| Compound | Case | Method | Remark | E_vac − E_VBM [eV] |
|---|---|---|---|---|
| WSeTe | free-standing 2D crystal, 180°-twisted bilayer, Te-on-W stacking | rev-vdW-DF2 | doubtful | 5.53 |
| CdI₂ | free-standing 2D crystal, bilayer, one layer rotated by 180°, I over deeper-lying I | DFT (LDA) | - | 6.28 |
| PtS2 | sheet | DFT-PBE | - | 6.36 |
| Zn2PBr | sheet | revPBE+D3(BJ) | doubtful | 4.19 |
| Bi₂SeTe₂ | free-standing 2D crystal, 2L, θ = 180°, Te atop Te | DFT (LDA) | - | 5.35 |
| Bi₂Te₃ | free-standing 2D crystal, 180°-twisted bilayer, Te-on-Bi stacking | HSE06@PBE | doubtful | 5.11 |
| InSe | free-standing 2D crystal | PBE+D3 | - | 5.97 |
| ordered In₀.₅Ga₀.₅Se₀.₅Te₀.₅ | free-standing 2D crystal | r²SCAN+D3(BJ) | doubtful | 5.15 |
| SnSb2Se2Te2 | sheet | PBE+D3(BJ) | doubtful | 5.04 |
| WS₂ | free-standing 2D crystal | r²SCAN+rVV10 | - | 5.89 |
| BiSbSTe₂ | free-standing 2D crystal | DFT (LDA) | doubtful | 6.29 |
| BiSbSe₂Te | free-standing 2D crystal, two monolayers in the same orientation, selenium above selenium | DFT-HSE06 | doubtful: the result may have an error that comes from the set-up or the analysis | 5.88 |
| MoS2 | sheet, two layers, turned 180°, S over a hollow | HSE03 | - | 5.74 |
| Sc₂SeTe₂ | free-standing 2D crystal, two monolayers in the same orientation, tellurium above tellurium | HSE03 | doubtful | 5.62 |
| BN | free-standing 2D crystal | DFT (LDA) | - | 6.15 |
| MoTe2 | sheet, two layers, turned 180°, Te over Mo | DFT-r2SCAN | - | 4.97 |
| WSTe | free-standing 2D crystal | DFT-PBE | doubtful | 4.31 |
| CoCl₂ | free-standing 2D crystal | DFT-PBEsol | - | 5.75 |
| PtSe₂ | free-standing 2D crystal | PBE+D3(BJ) | - | 5.64 |
| WSSe | sheet, two layers, parallel, Se over W | PBE+D3(BJ) | doubtful | 5.69 |
| SnS2 | sheet, two layers, parallel, S over a deeper S | DFT-HSE06 | - | 7.32 |
| WTe2 | sheet, two layers, parallel, Te over Te | rev-vdW-DF2 | - | 4.90 |
| InS | sheet, two layers, turned 180°, S over a hollow | DFT-HSE06 | - | 6.55 |
| GeSSe | free-standing 2D crystal | r²SCAN+D3(BJ) | doubtful | 5.87 |